Computed values

AgCuAl (space group P3m1) by DFT-PBEsol → orientation-averaged ρλ product 9.066 10⁻¹⁶ Ω m², basal-plane resistivity scaling figure of merit (ρ_0λ) 9.041 10⁻¹⁶ Ω m², product of resistivity and electron mean free path along the c direction 9.115 10⁻¹⁶ Ω m², Voigt-Reuss-Hill Poisson ratio ν_VRH 0.354, v_L (polycrystal) 4.784 km/s, polycrystalline shear wave velocity 2.273 km/s
Cu2RhPt (space group P4mm, tetragonal) by DFT (r2SCAN) → orientation-averaged ρλ product 7.269 10⁻¹⁶ Ω m², basal-plane resistivity scaling figure of merit (ρ_0λ) 6.135 10⁻¹⁶ Ω m², product of resistivity and electron mean free path along the c direction 11.53 10⁻¹⁶ Ω m², Voigt-Reuss-Hill Poisson ratio ν_VRH 0.337, v_L (polycrystal) 4.817 km/s, polycrystalline shear wave velocity 2.388 km/s
AgRu3 (space group I4/mmm, tetragonal) by DFT-PBEsol → orientation-averaged ρλ product 5.768 10⁻¹⁶ Ω m², basal-plane resistivity scaling figure of merit (ρ_0λ) 4.558 10⁻¹⁶ Ω m², product of resistivity and electron mean free path along the c direction 12.29 10⁻¹⁶ Ω m², Voigt-Reuss-Hill Poisson ratio ν_VRH 0.293, v_L (polycrystal) 6.082 km/s, polycrystalline shear wave velocity 3.293 km/s
Al2AsP (space group R-3m, rhombohedral) by DFT-PBEsol → orientation-averaged ρλ product 14.00 10⁻¹⁶ Ω m², basal-plane resistivity scaling figure of merit (ρ_0λ) 13.12 10⁻¹⁶ Ω m², product of resistivity and electron mean free path along the c direction 16.14 10⁻¹⁶ Ω m², Voigt-Reuss-Hill Poisson ratio ν_VRH 0.284, v_L (polycrystal) 6.476 km/s, polycrystalline shear wave velocity 3.557 km/s
TiWRuCu (space group P4mm, tetragonal) by DFT-PBEsol → orientation-averaged ρλ product 16.33 10⁻¹⁶ Ω m², basal-plane resistivity scaling figure of merit (ρ_0λ) 12.80 10⁻¹⁶ Ω m², product of resistivity and electron mean free path along the c direction 36.28 10⁻¹⁶ Ω m², Voigt-Reuss-Hill Poisson ratio ν_VRH 0.314, v_L (polycrystal) 5.502 km/s, polycrystalline shear wave velocity 2.865 km/s
IrRhAl2 (space group P3m1) by DFT (r2SCAN) → orientation-averaged ρλ product 8.104 10⁻¹⁶ Ω m², basal-plane resistivity scaling figure of merit (ρ_0λ) 6.086 10⁻¹⁶ Ω m², product of resistivity and electron mean free path along the c direction 24.06 10⁻¹⁶ Ω m², Voigt-Reuss-Hill Poisson ratio ν_VRH 0.324, v_L (polycrystal) 5.184 km/s, polycrystalline shear wave velocity 2.643 km/s
HfWC (space group P3m1, trigonal) by DFT (r2SCAN) → orientation-averaged ρλ product 57.10 10⁻¹⁶ Ω m², basal-plane resistivity scaling figure of merit (ρ_0λ) 57.64 10⁻¹⁶ Ω m², product of resistivity and electron mean free path along the c direction 56.06 10⁻¹⁶ Ω m², Voigt-Reuss-Hill Poisson ratio ν_VRH 0.279, v_L (polycrystal) 5.338 km/s, polycrystalline shear wave velocity 2.955 km/s
ZrMoN2 (space group P-6m2, hexagonal) by DFT-PBEsol → orientation-averaged ρλ product 13.43 10⁻¹⁶ Ω m², basal-plane resistivity scaling figure of merit (ρ_0λ) 12.26 10⁻¹⁶ Ω m², product of resistivity and electron mean free path along the c direction 16.62 10⁻¹⁶ Ω m², Voigt-Reuss-Hill Poisson ratio ν_VRH 0.305, v_L (polycrystal) 7.629 km/s, polycrystalline shear wave velocity 4.041 km/s
TiNbC2 (space group P-3m1, trigonal) by DFT-PBEsol → orientation-averaged ρλ product 11.71 10⁻¹⁶ Ω m², basal-plane resistivity scaling figure of merit (ρ_0λ) 10.28 10⁻¹⁶ Ω m², product of resistivity and electron mean free path along the c direction 16.24 10⁻¹⁶ Ω m², Voigt-Reuss-Hill Poisson ratio ν_VRH 0.249, v_L (polycrystal) 8.802 km/s, polycrystalline shear wave velocity 5.091 km/s
RhCuAl2 (space group P4/mmm, tetragonal) by DFT-PBEsol → orientation-averaged ρλ product 11.39 10⁻¹⁶ Ω m², basal-plane resistivity scaling figure of merit (ρ_0λ) 15.21 10⁻¹⁶ Ω m², product of resistivity and electron mean free path along the c direction 7.575 10⁻¹⁶ Ω m², Voigt-Reuss-Hill Poisson ratio ν_VRH 0.310, v_L (polycrystal) 6.131 km/s, polycrystalline shear wave velocity 3.220 km/s
WMoC (space group P3m1, trigonal) by DFT-PBEsol → orientation-averaged ρλ product 7.729 10⁻¹⁶ Ω m², basal-plane resistivity scaling figure of merit (ρ_0λ) 8.783 10⁻¹⁶ Ω m², product of resistivity and electron mean free path along the c direction 6.233 10⁻¹⁶ Ω m², Voigt-Reuss-Hill Poisson ratio ν_VRH 0.278, v_L (polycrystal) 6.367 km/s, polycrystalline shear wave velocity 3.531 km/s
HfMoN (space group P3m1, trigonal) by DFT-PBEsol → orientation-averaged ρλ product 14.27 10⁻¹⁶ Ω m², basal-plane resistivity scaling figure of merit (ρ_0λ) 14.20 10⁻¹⁶ Ω m², product of resistivity and electron mean free path along the c direction 14.40 10⁻¹⁶ Ω m², Voigt-Reuss-Hill Poisson ratio ν_VRH 0.274, v_L (polycrystal) 5.875 km/s, polycrystalline shear wave velocity 3.279 km/s
dhcp elemental silver by DFT-PBEsol → orientation-averaged ρλ product 8.528 10⁻¹⁶ Ω m², basal-plane resistivity scaling figure of merit (ρ_0λ) 8.411 10⁻¹⁶ Ω m², product of resistivity and electron mean free path along the c direction 8.773 10⁻¹⁶ Ω m², Voigt-Reuss-Hill Poisson ratio ν_VRH 0.364, v_L (polycrystal) 3.930 km/s, polycrystalline shear wave velocity 1.815 km/s; vs observed: Ag (Fm-3m): longitudinal speed of sound 3.7 km/s (isotropic material), transverse speed of sound 1.61 km/s (isotropic); Ag (phase not stated): Poisson's ratio 0.37 (drawn, annealed)
Ti2CO (space group R-3m, rhombohedral) by DFT-PBEsol → orientation-averaged ρλ product 8.402 10⁻¹⁶ Ω m², basal-plane resistivity scaling figure of merit (ρ_0λ) 6.568 10⁻¹⁶ Ω m², product of resistivity and electron mean free path along the c direction 19.02 10⁻¹⁶ Ω m², Voigt-Reuss-Hill Poisson ratio ν_VRH 0.247, v_L (polycrystal) 9.126 km/s, polycrystalline shear wave velocity 5.288 km/s
TiMo3 (space group P4/mmm) by DFT (r2SCAN) → orientation-averaged ρλ product 6.431 10⁻¹⁶ Ω m², basal-plane resistivity scaling figure of merit (ρ_0λ) 6.542 10⁻¹⁶ Ω m², product of resistivity and electron mean free path along the c direction 6.220 10⁻¹⁶ Ω m², Voigt-Reuss-Hill Poisson ratio ν_VRH 0.361, v_L (polycrystal) 6.008 km/s, polycrystalline shear wave velocity 2.799 km/s
WRuRhAl (space group P4mm, tetragonal) by DFT-PBEsol → orientation-averaged ρλ product 7.967 10⁻¹⁶ Ω m², basal-plane resistivity scaling figure of merit (ρ_0λ) 7.559 10⁻¹⁶ Ω m², product of resistivity and electron mean free path along the c direction 8.930 10⁻¹⁶ Ω m², Voigt-Reuss-Hill Poisson ratio ν_VRH 0.283, v_L (polycrystal) 5.947 km/s, polycrystalline shear wave velocity 3.270 km/s
VNbCS (space group R3m) by DFT-PBEsol → orientation-averaged ρλ product 12.22 10⁻¹⁶ Ω m², basal-plane resistivity scaling figure of merit (ρ_0λ) 9.535 10⁻¹⁶ Ω m², product of resistivity and electron mean free path along the c direction 27.92 10⁻¹⁶ Ω m², Voigt-Reuss-Hill Poisson ratio ν_VRH 0.278, v_L (polycrystal) 7.417 km/s, polycrystalline shear wave velocity 4.116 km/s
ZrNbC2 (space group P-3m1, trigonal) by DFT-PBEsol → orientation-averaged ρλ product 12.34 10⁻¹⁶ Ω m², basal-plane resistivity scaling figure of merit (ρ_0λ) 12.87 10⁻¹⁶ Ω m², product of resistivity and electron mean free path along the c direction 11.41 10⁻¹⁶ Ω m², Voigt-Reuss-Hill Poisson ratio ν_VRH 0.263, v_L (polycrystal) 7.891 km/s, polycrystalline shear wave velocity 4.474 km/s
WMoB (space group P3m1) by DFT (r2SCAN) → orientation-averaged ρλ product 10.30 10⁻¹⁶ Ω m², basal-plane resistivity scaling figure of merit (ρ_0λ) 12.27 10⁻¹⁶ Ω m², product of resistivity and electron mean free path along the c direction 7.807 10⁻¹⁶ Ω m², Voigt-Reuss-Hill Poisson ratio ν_VRH 0.253, v_L (polycrystal) 6.378 km/s, polycrystalline shear wave velocity 3.670 km/s
TiRuNiAl (space group P4mm) by DFT-PBEsol → orientation-averaged ρλ product 16.84 10⁻¹⁶ Ω m², basal-plane resistivity scaling figure of merit (ρ_0λ) 11.97 10⁻¹⁶ Ω m², product of resistivity and electron mean free path along the c direction 91.04 10⁻¹⁶ Ω m², Voigt-Reuss-Hill Poisson ratio ν_VRH 0.290, v_L (polycrystal) 6.663 km/s, polycrystalline shear wave velocity 3.622 km/s
ZrVC2 (space group P4/mmm, tetragonal) by DFT-PBEsol → orientation-averaged ρλ product 10.45 10⁻¹⁶ Ω m², basal-plane resistivity scaling figure of merit (ρ_0λ) 12.53 10⁻¹⁶ Ω m², product of resistivity and electron mean free path along the c direction 7.847 10⁻¹⁶ Ω m², Voigt-Reuss-Hill Poisson ratio ν_VRH 0.215, v_L (polycrystal) 8.873 km/s, polycrystalline shear wave velocity 5.345 km/s
Mo2SbP (space group P-6m2, hexagonal) by DFT (r2SCAN) → orientation-averaged ρλ product 10.93 10⁻¹⁶ Ω m², basal-plane resistivity scaling figure of merit (ρ_0λ) 13.15 10⁻¹⁶ Ω m², product of resistivity and electron mean free path along the c direction 8.171 10⁻¹⁶ Ω m², Voigt-Reuss-Hill Poisson ratio ν_VRH 0.262, v_L (polycrystal) 6.184 km/s, polycrystalline shear wave velocity 3.512 km/s
rhombohedral elemental antimony (space group R-3m, rhombohedral), +1% biaxial strain in the (10-10) plane by DFT-PBE → orientation-averaged ρλ product 96.23 10⁻¹⁶ Ω m², strain energy per atom 1.212 meV atom⁻¹, mean in-plane normal stress in the tension-positive convention 0.578 GPa
Ru2RhPt (space group P4mm) by DFT (r2SCAN) → orientation-averaged ρλ product 4.546 10⁻¹⁶ Ω m², basal-plane resistivity scaling figure of merit (ρ_0λ) 3.897 10⁻¹⁶ Ω m², product of resistivity and electron mean free path along the c direction 6.816 10⁻¹⁶ Ω m², Voigt-Reuss-Hill Poisson ratio ν_VRH 0.262, v_L (polycrystal) 5.981 km/s, polycrystalline shear wave velocity 3.395 km/s
B2 ZrRu by DFT-PBE → orientation-averaged ρλ product 15.63 10⁻¹⁶ Ω m²
TaAs2 (tantalum diarsenide) (space group I4/mmm, tetragonal) by DFT (r2SCAN) → orientation-averaged ρλ product 7.564 10⁻¹⁶ Ω m², basal-plane resistivity scaling figure of merit (ρ_0λ) 7.493 10⁻¹⁶ Ω m², product of resistivity and electron mean free path along the c direction 7.710 10⁻¹⁶ Ω m², Voigt-Reuss-Hill Poisson ratio ν_VRH 0.261, v_L (polycrystal) 4.938 km/s, polycrystalline shear wave velocity 2.807 km/s
Al3Ag (space group P4/mmm, tetragonal) by DFT (r2SCAN) → orientation-averaged ρλ product 7.669 10⁻¹⁶ Ω m², basal-plane resistivity scaling figure of merit (ρ_0λ) 6.674 10⁻¹⁶ Ω m², product of resistivity and electron mean free path along the c direction 10.92 10⁻¹⁶ Ω m², Voigt-Reuss-Hill Poisson ratio ν_VRH 0.291, v_L (polycrystal) 5.779 km/s, polycrystalline shear wave velocity 3.137 km/s
D022 titanium trialuminide (space group I4/mmm, tetragonal) by DFT-PBEsol → orientation-averaged ρλ product 14.43 10⁻¹⁶ Ω m², basal-plane resistivity scaling figure of merit (ρ_0λ) 14.09 10⁻¹⁶ Ω m², product of resistivity and electron mean free path along the c direction 15.17 10⁻¹⁶ Ω m², Voigt-Reuss-Hill Poisson ratio ν_VRH 0.176, v_L (polycrystal) 8.259 km/s, polycrystalline shear wave velocity 5.177 km/s; vs observed: Poisson's ratio 0.18
WMoN2 (space group P3m1) by DFT-PBEsol → orientation-averaged ρλ product 9.079 10⁻¹⁶ Ω m², basal-plane resistivity scaling figure of merit (ρ_0λ) 10.76 10⁻¹⁶ Ω m², product of resistivity and electron mean free path along the c direction 6.921 10⁻¹⁶ Ω m², Voigt-Reuss-Hill Poisson ratio ν_VRH 0.381, v_L (polycrystal) 6.041 km/s, polycrystalline shear wave velocity 2.646 km/s
Ag2CuTi (space group P3m1, trigonal) by DFT-PBEsol → orientation-averaged ρλ product 11.86 10⁻¹⁶ Ω m², basal-plane resistivity scaling figure of merit (ρ_0λ) 8.951 10⁻¹⁶ Ω m², product of resistivity and electron mean free path along the c direction 33.83 10⁻¹⁶ Ω m², Voigt-Reuss-Hill Poisson ratio ν_VRH 0.385, v_L (polycrystal) 4.338 km/s, polycrystalline shear wave velocity 1.878 km/s
InPd2Sb (space group P-6m2, hexagonal) by DFT-PBEsol → orientation-averaged ρλ product 10.08 10⁻¹⁶ Ω m², basal-plane resistivity scaling figure of merit (ρ_0λ) 8.181 10⁻¹⁶ Ω m², product of resistivity and electron mean free path along the c direction 18.78 10⁻¹⁶ Ω m², Voigt-Reuss-Hill Poisson ratio ν_VRH 0.386
TaRhCoAl (space group P4mm, tetragonal) by DFT-PBEsol → orientation-averaged ρλ product 9.037 10⁻¹⁶ Ω m², basal-plane resistivity scaling figure of merit (ρ_0λ) 8.952 10⁻¹⁶ Ω m², product of resistivity and electron mean free path along the c direction 9.210 10⁻¹⁶ Ω m², Voigt-Reuss-Hill Poisson ratio ν_VRH 0.300, v_L (polycrystal) 5.644 km/s, polycrystalline shear wave velocity 3.018 km/s